Calculated properties

At the rev-vdW-DF2 level, an ordered monolayer of the sulfonic acid C12H26O3S (R-SO3H → RSO3* + H*, R = dodecyl, H* on a surface anion) on pristine GaN(10-10) (coverage 2.43 molecules nm⁻², 2 per surface cell) (remark: this kind of calculation missed its lab check; such changes were mostly too negative) shows a change in work function on coating (the step in the vacuum level, with no band bending) of -0.48 eV.
At the BEEF-vdW on rev-vdW-DF2 geometries level, an ordered monolayer of the amine C6H7N (R-NH2 → RNH2*, R = phenyl) on bare Ru(0001) surface (coverage 4.54 molecules nm⁻², 2 per surface cell) (remark: this kind of calculation missed its lab check; such changes were mostly too negative; not every molecule is bonded to the surface) shows a change in work function on coating of -1.71 eV.
At the rev-vdW-DF2 level, an ordered monolayer of the phosphonic acid C2H7O3P (R-PO(OH)2 → RPO3H* + H*, R = ethyl, H* on a surface anion) on clean wz-ZnO(10-10) surface (coverage 2.98 molecules nm⁻², 1 per surface cell) (remark: this kind of calculation missed its lab check; such changes were mostly too negative) shows a change in work function on coating (the step in the vacuum level, with no band bending) of -0.59 eV.
At the r²SCAN+rVV10 on rev-vdW-DF2 geometries level, an ordered monolayer of the alcohol C8H18O (R-OH → RO* + ½ H2, R = octyl) on bare Ta(110) surface (coverage 3.72 molecules nm⁻², 2 per surface cell) (remark: this kind of calculation missed its lab check; such changes were mostly too negative) shows a change in work function on coating of -2.19 eV.
At the BEEF-vdW on rev-vdW-DF2 geometries level, an ordered monolayer of the alkene C8H7F9 (Si-H* + R-CH=CH2 → Si-CH2CH2R*, R = 1H,1H,2H,2H-perfluorohexyl) on Si(111):H (1 H per topmost Si) (coverage 2.23 molecules nm⁻², 2 per surface cell) (remark: this kind of calculation missed its lab check; such changes were mostly too negative) shows a change in work function on coating (the step in the vacuum level, with no band bending) of -0.16 eV.
According to rev-vdW-DF2, an ordered monolayer of the thiol C10H5F17S (R-SH → RS* + H*, R = 1H,1H,2H,2H-perfluorodecyl, H* on a surface anion) on pristine MgO(100) (coverage 2.84 molecules nm⁻², 1 per surface cell) (remark: this kind of calculation missed its lab check; such changes were mostly too negative; protons moved, so the layer isn't quite the equation's product) has a change in work function on coating (the step in the vacuum level, with no band bending) of -0.18 eV.
At the r²SCAN+rVV10 on rev-vdW-DF2 geometries level, an ordered monolayer of the amine C18H39N (R-NH2 → RNH2*, R = octadecyl) on bare Ir(111) (3.93 molecules per nm², 1 per cell) (remark: this kind of calculation missed its lab check; such changes were mostly too negative) shows a change in work function on coating of -3.15 eV.
According to BEEF-vdW on rev-vdW-DF2 geometries, an ordered monolayer of the thiol C6H6S (R-SH → RS* + ½ H2, R = phenyl) on Ta-terminated (0001) face of θ-TaN (coverage 3.84 molecules nm⁻², 2 per surface cell) (remark: this kind of calculation missed its lab check; such changes were mostly too negative; a ring has leant over, and binds through its carbons) has a change in work function on coating of -2.06 eV.
At the rev-vdW-DF2 level, an ordered monolayer of the thiol C11H22S (R-SH → RS* + ½ H2, R = undec-10-enyl) on bare Au(111) surface (coverage 5.49 molecules nm⁻², 2 per surface cell) (remark: this kind of calculation missed its lab check; without the metal adatoms that real thiolates bind; such changes were mostly too negative; without the herringbone reconstruction) shows a change in work function on coating of -1.15 eV.
At the r²SCAN+rVV10 on rev-vdW-DF2 geometries level, an ordered monolayer of the carboxylic acid C7HF5O2 (R-COOH → RCOO* + ½ H2, R = pentafluorophenyl) on pristine RuAl(110) (coverage 2.66 molecules nm⁻², 1 per surface cell) (remark: this kind of calculation missed its lab check; r2SCAN+rVV10's magnetism here may be an artefact; such changes were mostly too negative) shows a change in work function on coating of 0.22 eV.
According to BEEF-vdW on rev-vdW-DF2 geometries, an ordered monolayer of the thiol C8H18S (R-SH → RS* + ½ H2, R = octyl) on bare Pd(111) (3.81 molecules per nm², 1 per cell) (remark: this kind of calculation missed its lab check; r2SCAN+rVV10's magnetism here may be an artefact; such changes were mostly too negative) has a change in work function on coating of -1.42 eV.
According to rev-vdW-DF2, an ordered monolayer of the phosphonic acid C12H27O3P (R-PO(OH)2 → RPO3H* + H*, R = dodecyl, H* on a surface anion) on uncovered (110) surface of SnO2 with the rutile structure (coverage 3.11 molecules nm⁻², 2 per surface cell) (remark: this kind of calculation missed its lab check; sensitive to the slab's thickness; such changes were mostly too negative; a proton has passed between the heads, so the equation gives their average form) has a change in work function on coating (the step in the vacuum level, with no band bending) of -1.35 eV.
According to optB88-vdW on rev-vdW-DF2 geometries, an ordered monolayer of the amine C6H7N (R-NH2 → RNH2*, R = phenyl) on bare CoSi2(111), ending in a Si-Co-Si trilayer (coverage 4.1 molecules nm⁻², 2 per surface cell) (remark: this kind of calculation missed its lab check; such changes were mostly too negative; noisy by about 0.05 eV; not every molecule is bonded to the surface) has a change in work function on coating of -1.95 eV.
According to r²SCAN+rVV10 on rev-vdW-DF2 geometries, an ordered monolayer of the thiol C4H10S (R-SH → RS* + ½ H2, R = butyl) on bare Ti(0001) surface (coverage 3.85 molecules nm⁻², 2 per surface cell) (remark: this kind of calculation missed its lab check; r2SCAN+rVV10's magnetism here may be an artefact; such changes were mostly too negative; without spin, though the layer may be magnetic) has a change in work function on coating of -1.87 eV.
At the optB88-vdW on rev-vdW-DF2 geometries level, an ordered monolayer of the aminosilane C16H37NSi (O-H* + R-SiMe2(NMe2) → O-SiMe2R* + HNMe2, R = dodecyl) on hydroxylated monoclinic ZrO2(-111) surface carrying 4.5 bridging OH per nm² (coverage 2.25 molecules nm⁻², 1 per surface cell) (remark: this kind of calculation missed its lab check; such changes were mostly too negative; includes a rearrangement of the surface) shows a change in work function on coating (the step in the vacuum level, with no band bending) of 0.14 eV.
At the rev-vdW-DF2 level, an ordered monolayer of the carboxylic acid C13H23F3O2 (R-COOH → RCOO* + H*, R = 12,12,12-trifluorododecyl, H* on a surface anion) on pristine AlN(10-10) (coverage 3.24 molecules nm⁻², 1 per surface cell) (remark: this kind of calculation missed its lab check; such changes were mostly too negative) shows a change in work function on coating (the step in the vacuum level, with no band bending) of -0.65 eV.